PET-OMAD-S (machine-learned potential) run on Sn2Si7C in R3m finished: Voigt–Reuss–Hill shear modulus = 41.63 GPa, Young's modulus E in the Hill approximation = 107.2 GPa, elastic tensor component C11 = 145.9 GPa, elastic tensor component C12 = 52.25 GPa, elastic tensor component C13 = 46.93 GPa, elastic tensor component C33 = 172.0 GPa
r2SCAN+D3(BJ)-ATM run on 4Hb-tantalum(IV) sulfide finished: electronic density of states near the Fermi level (within about 0.4 eV) = 0.509 states/eV per atom
optB88-vdW run on Pd3Se2(0001) slab in R32, t_film = 13.0 Å finished: work function φ = 5.27 eV
DFT (r2SCAN) run on ordered Ge0.375Si0.625 in P-4m2, neutral Ge vacancy (V_{Ge}) (site 2 of 2), supercell of 32 atoms, under germanium-rich conditions finished: E_f = 3.83 eV
DFT (r2SCAN) run on MgTi2Sn in P4/mmm, In substituting for Mg, 1 in 8 finished: electronic density of states near the Fermi level (within about 0.4 eV) = 0.890 states/eV per atom
hybrid DFT (HSE06) run on AuSn3Sb in P21/c (remark: doubtful: it includes the strain energy of another functional's geometry) finished: heat of formation = 0.06 eV atom⁻¹
hybrid DFT (HSE06) run on ordered Y2Si1.5Ge0.5O7 in P21 finished: average distance d_avg from Ge to the 4 nearest atoms = 1.748 Å, average distance d_avg from Si to the 4 nearest atoms = 1.638 Å
PET-OMat-S (machine-learned potential) run on Mn4FeNi5 in P4/mmm finished: heat of formation = -0.04 eV atom⁻¹
PET-OMAD-S (machine-learned potential) run on Al4Ti3C6 in R-3m, neutral Al on the Ti site (Al_{Ti}) (site 1 of 2), 52-site supercell, all Δμ = 0 relative to the elemental phases finished: E_f = 2.97 eV
DFT (PBEsol) run on BaCu2Sb2Se6(010) slab in P-1, t_film = 6.8 Å finished: conduction band minimum below the vacuum level = 4.73 eV
hybrid DFT (HSE06) run on BaZn2InSn(100) slab in P4/nmm, t_film = 9.3 Å finished: work function φ = 3.50 eV
DFT (r2SCAN) run on Ta4Nb3W in P4/mmm, neutral Nb on the Ta site (Nb_{Ta}) (14-fold site), 32-atom host supercell finished: electronic density of states near the Fermi level (within about 0.4 eV) = 1.217 states/eV per atom